Calculated properties

At the r2SCAN+rVV10 with HSE06 band edges level, rhombohedral CaCN<sub>2</sub>(01-12) grown on rhombohedral Bi<sub>2</sub>Se<sub>3</sub>(0001) shows a hole barrier from CaCN<sub>2</sub> into Bi<sub>2</sub>Se<sub>3</sub> of 0.23 eV.
At the r2SCAN+rVV10 level, trigonal Co<sub>2</sub>AlSi<sub>2</sub>(0001)/zircon-type HfSiO<sub>4</sub>(100) (remark: this method failed a lab check: work of separation) shows an interfacial work of separation of 0.74 J/m².
At the r2SCAN+rVV10 with HSE06 band edges level, hexagonal Al<sub>5</sub>C<sub>3</sub>N(0001) grown on rhombohedral MgTiO<sub>3</sub>(0001) shows a hole barrier from Al<sub>5</sub>C<sub>3</sub>N into MgTiO<sub>3</sub> of 2.93 eV and an electron barrier from MgTiO<sub>3</sub> into Al<sub>5</sub>C<sub>3</sub>N of -0.04 eV.
According to r2SCAN+rVV10, tetragonal Ga<sub>2</sub>AsP(100) [zincblende (110)]/tetragonal AlInP<sub>2</sub>(100) [zincblende (110)] has an interfacial work of separation of 2.10 J/m², a minimum film–substrate interatomic distance of 2.36 Å and an interfacial dipole of 0.00 eV.
According to r2SCAN+rVV10, monoclinic Zn<sub>3</sub>Mo<sub>2</sub>O<sub>9</sub>(001)/hexagonal CdSe(11-20) has an interfacial work of separation of 0.70 J/m², a shortest distance across the interface of 2.27 Å and an interfacial dipole of 1.38 eV.
At the HSE06 + SOC level, the GaAsP (P fraction 0.8125)/InGaAs (In fraction 0.5) heterojunction grown on Al<sub>0.9375</sub>Ga<sub>0.0625</sub>As(001) shows an electron barrier from GaAs<sub>0.1875</sub>P<sub>0.8125</sub> into In<sub>0.5</sub>Ga<sub>0.5</sub>As of -0.454 eV, a hole barrier from GaAs<sub>0.1875</sub>P<sub>0.8125</sub> into In<sub>0.5</sub>Ga<sub>0.5</sub>As of -0.370 eV, a calculated E<sub>g</sub>(GaAs<sub>0.1875</sub>P<sub>0.8125</sub>) of 1.590 eV and a calculated E<sub>g</sub>(In<sub>0.5</sub>Ga<sub>0.5</sub>As) of 0.767 eV.
At the r2SCAN+rVV10 level, ZrSi2-type HfGe<sub>2</sub>(010)/orthorhombic AlGaN<sub>2</sub>(100) [wurtzite (11-20)] shows a shortest distance across the interface of 2.13 Å and an interfacial dipole of 0.72 eV.
According to r2SCAN+rVV10, the Y(0001)/polar orthorhombic hafnia-structured HfO<sub>2</sub>(210) interface has a metal–substrate distance of 1.64 Å.